Simulation summary

Q: What does r²SCAN give for tetragonal Ba2CoAgN in P4/mmm?
A: The volume is 24 Å3/atom.

Q: What does r2SCANh give for Pb2CdSnS4 in R3m?
A: The calculated energy gap is 1.0 eV.

Task: estimate the HSE06 result for AlGaS2Te in Cc.
Answer: calculated energy gap 3.0 eV

Q: What does RPA@PBEsol give for tetragonal WCo4Al5 in P4/mmm (remark: doubtful: it includes the strain energy of another functional's geometry)?
A: The formation energy is -0.4 eV atom⁻¹.

Q: What does GGA-PBEsol give for Pd2AsTe3 in P-3m1?
A: The K_0 is 72 GPa.

Q: What does r²SCAN give for In2PSb in Pmc21?
A: The calculated smallest direct gap is 0.195 eV.

Task: estimate the mBEEF result for orthorhombic ordered SnSe0.75Te0.25 in Cmmm ((010) biaxial strain, ε = -2.4%).
Answer: E(ε) − E(0) 14.74 meV atom⁻¹ and mean in-plane stress σ_∥ (positive = tensile) -3.470 GPa

Task: estimate the PBEsol+SOC result for rhombohedral RbNdO2 in R-3m.
Answer: magnetic moment per atom 0.7 μB per atom

Task: estimate the HSE06 result for orthorhombic ordered Sn0.75Ge0.25Te in Pmmm.
Answer: calculated energy gap 0.0 eV

Task: estimate the rVV10 result for C13H10N4O5 in C2 (-3% biaxial strain in the (010) plane) (remark: doubtful).
Answer: hole conductivity effective mass (directional harmonic mean) 2.500 m₀

Q: What does GGA-PBEsol give for Hf2CrAg in P4/mmm?
A: The K_0 is 137 GPa.

Task: estimate the MS-PBEl result for tetragonal ordered Nb0.75Ta0.25Co in P4/mmm.
Answer: N(E) within ~0.2 eV of E_F 0.432 states/eV per atom and highest spin moment of any atom 1.626 μB

Q: What does r²SCAN give for hexagonal vanadium monoselenide (VSe) in P63/mmc ((10-10) biaxial strain, ε = -2.4%) (remark: not the ground state)?
A: The N(E) within ~0.2 eV of E_F is 0.167 states/eV per atom, the Fermi velocity averaged over the Fermi surface is 2.856 10⁵ m/s, the spin polarisation of the electronic states near the Fermi level is 15.97 %, the highest spin moment of any atom is 2.671 μB and the mean in-plane stress σ_∥ (positive = tensile) is -3.514 GPa.

Task: estimate the PBEsol+SOC result for cubic manganese aluminum (MnAl) in Pm-3m (under uniaxial strain of +1.5% in the [111] direction).
Answer: N(E) within ~0.2 eV of E_F 1.052 states/eV per atom, highest spin moment of any atom 1.855 μB and maximum absolute site-resolved orbital moment m_orb 0.040 μB
In experiments on unstrained MnAl (τ, P4/mmm), the ordered moment is 1.94 μB (for Mn).

Q: What does PET-MAD-S 1.6 (machine-learned potential) give for K3AlF6 in I4/mmm?
A: The volume is 16 Å3/atom.

Task: estimate the r²SCAN result for rutile iridium dioxide.
Answer: unit-cell parameter a 4.487 angstrom, lattice parameter c 3.162 angstrom, density ρ 11.70 g/cm^3 and average distance from each atom to its closest neighbor 1.958 angstrom
When it is measured, a = 4.49, c = 3.14 Å (rutile) and the density is 11.66 g/cm³ (tetragonal).

Task: estimate the r²SCAN result for hexagonal zinc telluride in P63mc ((11-20) biaxial strain, ε = +3%).
Answer: hole conductivity effective mass (directional harmonic mean) 0.263 m₀, E(ε) − E(0) 14.73 meV atom⁻¹ and mean in-plane stress σ_∥ (positive = tensile) 2.771 GPa
Measurements on unstrained ZnTe (zincblende, F-43m) find a hole mass of 0.6 m_e.

Task: estimate the LDA result for hexagonal thallium cobalt trichloride (TlCoCl3) in P63/mmc (parallel spin configuration).
Answer: highest spin moment of any atom 2.316 μB

Task: estimate the GGA-PBEsol result for monoclinic ordered Cd0.5Hg0.25Zn0.25S in Pm.
Answer: hole conductivity effective mass (directional harmonic mean) 0.266 m₀

Task: estimate the GGA-PBEsol result for cubic NiPt3Si8 in Pm-3m ((110) biaxial strain, ε = +1.2%).
Answer: volume 15 Å3/atom

Q: What does MACE-MPA-0 (machine-learned potential) give for CaZrPb2O6 in P4mm (remark: doubtful: it relaxed to a cell whose proportions differ from the given one's by over 8%)?
A: The lowest zone-centre optic mode frequency (negative when imaginary) is -63.76 cm⁻¹.

Task: estimate the AM05 result for SrB6 in Pm-3m.
Answer: lowest zone-centre optic mode frequency (negative when imaginary) 156.9 cm⁻¹

Task: estimate the MN15 result for rhombohedral VCoNiSi3 in R3m (under uniaxial strain of +2.25% in the [1-100] direction).
Answer: calculated smallest direct gap 2.577 eV and median optical transition energy 4.558 eV

Q: What does GGA-PBEsol give for hexagonal SrHgAs in P-6m2?
A: The N(E) within ~0.2 eV of E_F is 0.658 states/eV per atom and the Fermi velocity averaged over the Fermi surface is 4.790 10⁵ m/s.

Q: What does GGA-PBEsol give for tetragonal La2RhPt3Sn4 in P-4m2?
A: The volume is 22 Å3/atom.

Task: estimate the GGA-PBEsol result for tetragonal silicon (Si) in P43212.
Answer: median optical transition energy 2.725 eV

Task: estimate the B1WC result for monoclinic ordered RuAl1.5Ga0.5 in C2.
Answer: calculated energy gap 0.8 eV

Q: What does GGA-PBEsol give for cubic WIrCoCu in F-43m (remark: doubtful)?
A: The magnetic moment per atom is 0.3 μB per atom.

Task: estimate the PET-OMAD-S (machine-learned potential) result for trigonal ordered Hf0.25Zr0.75Sb0.5P0.5 in P3m1.
Answer: formation energy -1.2 eV atom⁻¹

Task: estimate the vdW-DF3-opt1 result for Y4AlS3 in I4/mmm (on the lattice of Y4InS3).
Answer: N(E) within ~0.2 eV of E_F 0.297 states/eV per atom

Task: estimate the vdW-DF result for orthorhombic NbRuIrCu in Pmmm (biaxially strained by +2.4% in the (001) plane, cell otherwise fixed).
Answer: N(E) within ~0.2 eV of E_F 1.033 states/eV per atom, Fermi velocity averaged over the Fermi surface 2.681 10⁵ m/s, E(ε) − E(0) 24.35 meV atom⁻¹ and mean in-plane stress σ_∥ (positive = tensile) 10.28 GPa

Q: What does GGA-PBEsol give for NaLi2AgI4 in Aem2?
A: The m_e* is 0.32 m₀.